Q: What does TASK give for O vacancy near the amorphous Al2O3/amorphous InGaZnO4 interface (distance to interface 1 = 2.0 Å, in a-Al2O3, nearest neighbors 2 × Al, 1 × In) (remark: one site in one model; one charge is only metastable; a lower structure may be missing; the same calculation in HSE06 missed its lab check)?
A: The Fermi level above the amorphous InGaZnO4 VBM at which charge states +2 and +1 have equal formation energy is 2.71 eV.

Task: estimate the HISS result for model 2 of the a-SiO2/a-InGaZnO4 interface with a nearby oxygen vacancy (depth in a-SiO2 = 0.4 Å, relative to interface 1) (remark: one site in one model; includes a wider rearrangement of the stack; the same calculation in HSE06 missed its lab check).
Answer: Fermi level above the amorphous InGaZnO4 VBM at which charge states +2 and 0 have equal formation energy 2.11 eV